- BeAgAuGeO4 (space group I-4): DFT-HSE06 (remark: doubtful: the cell and its end members may not have kept one structure) mixing energy relative to BeAg2GeO4 and BeAu2GeO4 in the I-4 structure -4.207 meV atom⁻¹